| formula | case | method | remark | E_FS − E_IS [eV] |
|---|---|---|---|---|
| regular Si-O bond near the interface of SiO2 on Si0.75Ge0.25(001) strained to Si | 0.8 Å into the amorphous SiO2 from interface 1, total charge 0, reaction: among the atoms of Si-O + HCl, a step that breaks Cl-H and forms Si-Cl and O-H | r2SCAN+rVV10 | one path at one site in one model; not checked against measurements | 1.22 |